Computed values

We ran ωB97M-V/SMD//B3LYP-D4 on the first transition state in the aqueous cleavage of the Si-O bond of Si(C3H7)(OH)2-OSiH3 (a cluster model of a low-k film or a silane's monolayer) by HF (3 further explicit waters, etchant at 1 mol/L, associative path; at this point: Si-F forms and H transfer) and found that its Si–O(leaving group) Wiberg bond index is 0.61, its intrinsic atomic orbital (IAO) charge on the Si center is 1.81 e, its partial charge on the leaving oxygen from intrinsic atomic orbital analysis is -1.04 e and its forming-bond Si–F Wiberg index is 0.23.

When the second transition state in the aqueous cleavage of the Si-O bond of Si(OH)F2-OSiH3 (a cluster model of SiO2) by HF with H3PO4 (3 further explicit waters, etchant at 1 mol/L, its parts already together, associative path; at this point: H transfer) is calculated with ωB97M-V/SMD//B3LYP-D4, the Si–O(leaving group) Wiberg bond index is 0.45, the intrinsic atomic orbital (IAO) charge on the Si center is 2.02 e and the partial charge on the leaving oxygen from intrinsic atomic orbital analysis is -0.90 e.

When the first transition state in the aqueous cleavage of the Si-O bond of Si(OH)3-OH by F⁻ with NH4⁺ (3 further explicit waters, etchant at 1 mol/L, its parts already together, associative path; at this point: Si-F forms) is calculated with ωB97M-V/SMD//B3LYP-D4, the Si–O(leaving group) Wiberg bond index is 0.70, the intrinsic atomic orbital (IAO) charge on the Si center is 1.92 e, the partial charge on the leaving oxygen from intrinsic atomic orbital analysis is -0.90 e and the forming-bond Si–F Wiberg index is 0.18.

We ran ωB97M-V/SMD//B3LYP-D4 on the first transition state in the aqueous cleavage of the Si-O bond of Si-OH at a corner of the cage Si4O6, whose other corners bear H (a cluster model of SiO2) by HF2⁻ (3 further explicit waters, etchant at 1 mol/L, associative path; at this point: Si-F forms and H transfer) and found that its Si–O(leaving group) Wiberg bond index is 0.85, its intrinsic atomic orbital (IAO) charge on the Si center is 1.89 e, its partial charge on the leaving oxygen from intrinsic atomic orbital analysis is -0.90 e and its forming-bond Si–F Wiberg index is 0.21.

When the second transition state in the aqueous cleavage of the Si-O bond of Si(OH)-O at a corner of the prism Si6O9, on the edge between its two triangles, whose other corners bear H (a cluster model of SiO2) by HF2⁻ (3 further explicit waters, etchant at 1 mol/L, associative path; at this point: Si-F forms and H transfer) is calculated with ωB97M-V/SMD//B3LYP-D4, the Si–O(leaving group) Wiberg bond index is 0.58, the intrinsic atomic orbital (IAO) charge on the Si center is 1.87 e, the partial charge on the leaving oxygen from intrinsic atomic orbital analysis is -1.01 e and the forming-bond Si–F Wiberg index is 0.20.

We ran ωB97M-V/SMD//B3LYP-D4 on the first transition state in the aqueous cleavage of the Si-O bond of Si(CH2Cl)(OH)2-OSiH3 (a cluster model of a low-k film or a silane's monolayer) by acid hydrolysis with H3O⁺ (3 further explicit waters, etchant at 1 mol/L, associative path; at this point: Si-O forms and H transfer) and found that its Si–O(leaving group) Wiberg bond index is 0.47, its intrinsic atomic orbital (IAO) charge on the Si center is 1.78 e, its partial charge on the leaving oxygen from intrinsic atomic orbital analysis is -0.90 e and its forming-bond Si–O Wiberg index is 0.35.

We ran ωB97M-V/SMD//B3LYP-D4 on the third intermediate in the aqueous cleavage of the Si-O bond of Si(OSiH3)(OH)2-OSiH3 (a cluster model of SiO2) by HF with HCl (3 further explicit waters, etchant at 1 mol/L, its parts already together, associative path; at this point: adduct) and found that its Si–O(leaving group) Wiberg bond index is 0.33, its intrinsic atomic orbital (IAO) charge on the Si center is 1.93 e, its partial charge on the leaving oxygen from intrinsic atomic orbital analysis is -0.83 e and its Si–F Wiberg index for the newly created bond is 0.54.

We ran ωB97M-V/SMD//B3LYP-D4 on the second transition state in the aqueous cleavage of the Si-O bond of Si(OH)F2-OSiH3 (a cluster model of SiO2) by OH⁻ with N(CH3)4⁺ (3 further explicit waters, etchant at 1 mol/L, its parts already together, associative path; at this point: Si-O breaks) and found that its Si–O(leaving group) Wiberg bond index is 0.14, its intrinsic atomic orbital (IAO) charge on the Si center is 2.01 e and its partial charge on the leaving oxygen from intrinsic atomic orbital analysis is -1.03 e.

When the second intermediate in the aqueous cleavage of the Si-O bond of Si(OH)3-OHf(OH)3 (a cluster model of a silicate of Hf) by OH⁻ (3 further explicit waters, etchant at 1 mol/L, associative path; at this point: adduct) is calculated with ωB97M-V/SMD//B3LYP-D4, the Si–O(leaving group) Wiberg bond index is 0.44, the intrinsic atomic orbital (IAO) charge on the Si center is 1.86 e and the partial charge on the leaving oxygen from intrinsic atomic orbital analysis is -0.83 e.

We ran ωB97M-V/SMD//B3LYP-D4 on the third transition state in the aqueous cleavage of the Si-O bond of SiF3-OB(OH)3⁻ (a cluster model of borosilicate glass) by H3PO4 (3 further explicit waters, etchant at 1 mol/L, associative path; at this point: Si-O forms) and found that its Si–O(leaving group) Wiberg bond index is 0.49, its intrinsic atomic orbital (IAO) charge on the Si center is 2.02 e, its partial charge on the leaving oxygen from intrinsic atomic orbital analysis is -0.73 e and its forming-bond Si–O Wiberg index is 0.05.

We ran ωB97M-V/SMD//B3LYP-D4 on the first intermediate in the aqueous cleavage of the Si-O bond of SiF3-OB(OH)3⁻ (a cluster model of borosilicate glass) by water (helped by H3PO4) (3 further explicit waters, etchant at 1 mol/L, associative path; at this point: adduct) and found that its Si–O(leaving group) Wiberg bond index is 0.74, its intrinsic atomic orbital (IAO) charge on the Si center is 2.02 e and its partial charge on the leaving oxygen from intrinsic atomic orbital analysis is -0.91 e.

When the fourth transition state in the aqueous cleavage of the Si-O bond of Si(NH2)2(OH)-OSiH3 (a cluster model of silicon oxynitride) by HF2⁻ (3 further explicit waters, etchant at 1 mol/L, associative path; at this point: Si-O breaks) is calculated with ωB97M-V/SMD//B3LYP-D4, the Si–O(leaving group) Wiberg bond index is 0.09, the intrinsic atomic orbital (IAO) charge on the Si center is 1.88 e and the partial charge on the leaving oxygen from intrinsic atomic orbital analysis is -1.11 e.